formula & space group & theory & max. long-lived d moment (PM state) [μ_B] & largest instantaneous d-shell moment m_inst [μ_B] & m*/m_band \\
\hline
BaNi2Si & Pmmn & PBEsol+DMFT & 0.053 & 0.944 & 1.178 \\